DFT results

r2SCAN run on F at the Σ5 (310)[001] symmetric tilt grain boundary in fcc Au, substituting for Au 1.9 Å from the boundary plane, one solute atom per 0.54 nm² (remark: this method missed its lab check) finished: segregation energy ΔE_seg from a bulk Au substitutional site (negative if bound) = -0.16 eV